{"compound": "polar orthorhombic (Pca21) HfO2 with Mg on 3.12% of the cation sites and compensating vacancies on 1.56% of the O sites", "system": "clamped to the polar phase's (111) plane at -3% biaxial strain, in its own lowest orientation, one quasi-random Hf31MgO63 cell", "method": "HSE06 on r2SCAN+rVV10 geometries", "remark": "not checked against measurements", "HOMO energy relative to the polar Pca2_1 film, anion-aligned [eV]": 0.00, "CBM relative to the polar Pca21 film's CBM, anion-aligned [eV]": 0.00}
{"compound": "polar orthorhombic (Pca21) HfO2 with Si on 6.25% of the cation sites", "system": "clamped to the polar phase's (111) plane at -2% biaxial strain, in its own lowest orientation, one quasi-random Hf30Si2O64 cell", "method": "HSE06 on r2SCAN+rVV10 geometries", "remark": "not checked against measurements", "HOMO energy relative to the polar Pca2_1 film, anion-aligned [eV]": -0.01, "CBM relative to the polar Pca21 film's CBM, anion-aligned [eV]": 0.00}
{"compound": "tetragonal (P42/nmc) ZrO2 with Sc on 6.25% of the cation sites and compensating vacancies on 1.56% of the O sites", "system": "clamped to the polar phase's (001) plane at -2% biaxial strain, in its own lowest orientation, one quasi-random Zr30Sc2O63 cell", "method": "HSE06 on r2SCAN+rVV10 geometries", "remark": "not checked against measurements", "HOMO energy relative to the polar Pca2_1 film, anion-aligned [eV]": -0.12, "CBM relative to the polar Pca21 film's CBM, anion-aligned [eV]": 0.54}
{"compound": "Ti-substituted Pca2₁ ZrO2, 6.25% of cation sites", "system": "clamped to the polar phase's (001) plane at -1% biaxial strain, in its own lowest orientation, one quasi-random Zr30Ti2O64 cell", "method": "HSE06 on r2SCAN+rVV10 geometries", "remark": "not checked against measurements", "HOMO energy relative to the polar Pca2_1 film, anion-aligned [eV]": 0.00, "CBM relative to the polar Pca21 film's CBM, anion-aligned [eV]": 0.00}
{"compound": "polar orthorhombic (Pca21) Hf0.5Zr0.5O2 with Sc on 6.25% of the cation sites and compensating vacancies on 1.56% of the O sites", "system": "clamped to the polar phase's (001) plane at 0% biaxial strain, in its own lowest orientation, one quasi-random Hf15Zr15Sc2O63 cell", "method": "HSE06 on r2SCAN+rVV10 geometries", "remark": "not checked against measurements", "HOMO energy relative to the polar Pca2_1 film, anion-aligned [eV]": 0.00, "CBM relative to the polar Pca21 film's CBM, anion-aligned [eV]": 0.00}
{"compound": "polar orthorhombic (Pca21) ZrO2 with Ca on 3.12% of the cation sites and compensating vacancies on 1.56% of the O sites", "system": "clamped to the polar phase's (001) plane at +2% biaxial strain, in its own lowest orientation, one quasi-random Zr31CaO63 cell", "method": "HSE06 on r2SCAN+rVV10 geometries", "remark": "not checked against measurements", "HOMO energy relative to the polar Pca2_1 film, anion-aligned [eV]": -0.02, "CBM relative to the polar Pca21 film's CBM, anion-aligned [eV]": 0.05}
{"compound": "polar orthorhombic (Pca21) HfO2", "system": "clamped to the polar phase's (011) plane at +2% biaxial strain, in its own lowest orientation", "method": "HSE06 on r2SCAN+rVV10 geometries", "remark": "not checked against measurements", "HOMO energy relative to the polar Pca2_1 film, anion-aligned [eV]": 0.00, "CBM relative to the polar Pca21 film's CBM, anion-aligned [eV]": 0.00}